Computed values

β-Si3N4(0001) with 6.0 NH2 and 6.0 NH per nm², recoil ejection of H from the surface, kick along the outward normal to the H atom, which has 1 H-N bond to the surface and is outermost, 1.50 nm² cell at 0 K, one trajectory after a recoil of 5.363 eV
functional: r2SCAN molecular dynamics
local moment μ_H (within atomic spheres, t = 1.82 fs): 0.00 Bohr magnetons
local moment μ_H (within atomic spheres, t = 4.51 fs): 0.25 Bohr magnetons
local moment μ_H (within atomic spheres, t = 8.9 fs): 0.35 Bohr magnetons
local moment μ_H (within atomic spheres, t = 15.69 fs): 0.38 Bohr magnetons
local moment μ_H (within atomic spheres, t = 23.26 fs): 0.38 Bohr magnetons

molybdenum (110) (clean starting surface, added hydrogen coverage 4.8 nm⁻²), recoil ejection of H from the surface, T = 0 K, cell area A = 0.84 nm², E_recoil = 3.246 eV, outward and ⊥ surface, outermost H bound to 3 substrate Mo atoms, single trajectory
functional: r2SCAN molecular dynamics
local moment μ_H (within atomic spheres, t = 2.22 fs): 0.00 Bohr magnetons
local moment μ_H (within atomic spheres, t = 4.79 fs): 0.00 Bohr magnetons
local moment μ_H (within atomic spheres, t = 7.56 fs): 0.00 Bohr magnetons
local moment μ_H (within atomic spheres, t = 12.47 fs): 0.31 Bohr magnetons
local moment μ_H (within atomic spheres, t = 19.79 fs): 0.36 Bohr magnetons

α-quartz SiO2(0001) with 9.7 geminal silanols per nm², recoil ejection of H from the surface, PKA: outermost H with 1 H–O bond to the surface, E_PKA = 7.591 eV, direction: outward normal, cell: 1.44 nm², temperature: 0 K, one trajectory
functional: r2SCAN molecular dynamics
local moment μ_H (within atomic spheres, t = 1.43 fs): 0.00 Bohr magnetons
local moment μ_H (within atomic spheres, t = 2.99 fs): 0.00 Bohr magnetons
local moment μ_H (within atomic spheres, t = 4.88 fs): 0.00 Bohr magnetons
local moment μ_H (within atomic spheres, t = 7.6 fs): 0.28 Bohr magnetons
local moment μ_H (within atomic spheres, t = 12.1 fs): 0.35 Bohr magnetons
local moment μ_H (within atomic spheres, t = 17.94 fs): 0.38 Bohr magnetons

Ru(0001), with a full layer of H in fcc hollows, recoil ejection of H from the surface, T = 0 K, cell area A = 1.01 nm², E_recoil = 2.982 eV, outward and ⊥ surface, outermost H bound to 3 substrate Ru atoms, single trajectory
functional: r2SCAN molecular dynamics
local moment μ_H (within atomic spheres, t = 2.33 fs): 0.00 Bohr magnetons
local moment μ_H (within atomic spheres, t = 5.17 fs): 0.00 Bohr magnetons
local moment μ_H (within atomic spheres, t = 9.47 fs): 0.29 Bohr magnetons
local moment μ_H (within atomic spheres, t = 14.95 fs): 0.35 Bohr magnetons

H-terminated Si0.5Ge0.5(100)-(2×1) (one H per dimer atom) after addition of 0.8 HF per nm², recoil ejection of H from the surface, PKA: outermost H with 1 H–Ge bond to the surface, E_PKA = 3.333 eV, direction: outward normal, cell: 1.22 nm², temperature: 0 K, one trajectory
functional: r2SCAN molecular dynamics
local moment μ_H (within atomic spheres, t = 2.26 fs): 0.00 Bohr magnetons
local moment μ_H (within atomic spheres, t = 5.26 fs): 0.00 Bohr magnetons
local moment μ_H (within atomic spheres, t = 9.73 fs): 0.32 Bohr magnetons
local moment μ_H (within atomic spheres, t = 16.03 fs): 0.36 Bohr magnetons